{"formula": "pristine aluminum (111) substrate", "case": "surface Al atom (bonded to 7 Al, and to O of the adsorbate; 0.3 Å above the adsorbate-free surface's top heavy atom) beside intact adsorbed MoO2Cl2, adsorption density 0.91 nm⁻²", "xc": "r2SCAN+rVV10", "remark": "partly dissociated, with a bond stretched by over 18%; at best metastable, as a reacted form is lower", "shortest Al-Al bond distance [Å]": 2.75, "maximum bond distance r_max(Al–Al) [Å]": 3.01, "length of the Al-O bond to the adsorbed species [Å]": 1.79}